With a fit to the RPA's screening (on r²SCAN's bands), we obtain for orthorhombic strontium orthoplumbate in Pbam a reciprocal screening length of 1.35 Å⁻¹. With a fit to the RPA's screening (on r²SCAN's bands), we obtain for tetragonal Zn4BeS5 in I-4m2 a reciprocal screening length of 1.29 Å⁻¹. Calculations on monoclinic Ag2CdSnSeS3 in Cm with a fit to the RPA's screening (on r²SCAN's bands) yield a reciprocal screening length of 1.22 Å⁻¹. Calculations on orthorhombic yttrium scandate in Ibca with a fit to the RPA's screening (on r²SCAN's bands) yield a reciprocal screening length of 1.39 Å⁻¹. Calculations on olivine-type beryllium aluminate with a fit to the RPA's screening (on r²SCAN's bands) yield a reciprocal screening length of 1.50 Å⁻¹. Calculations on rhombohedral Y6WO12 in R-3 with a fit to the RPA's screening (on r²SCAN's bands) yield a reciprocal screening length of 1.41 Å⁻¹. With a fit to the RPA's screening (on r²SCAN's bands), we obtain for tetragonal MgCdZn2Te4 in I-4 a reciprocal screening length of 1.13 Å⁻¹. Calculations on CaGa2P2 in P63/mmc with a fit to the RPA's screening (on r²SCAN's bands) yield a reciprocal screening length of 1.24 Å⁻¹.